Simulation summary

Calculations on Ba3VO4F [I4/mcm] with PBE+U yield a volume of 18 Å³/atom.